First-principles data

We ran r2SCAN meta-GGA on Cu2Mg2PH4Cl7 (Pc, monoclinic) and found that its magnetization M is 0.00 μ_B/atom.